When layered hexagonal (held flat) Al0.67Sc0.33N with As on 8.33% of the anion sites (stress-free, one quasi-random Al32Sc16N44As4 cell) is calculated with r2SCAN+rVV10, the ECN of As is 4.9 and the mean bond length at As sites is 2.423 Å.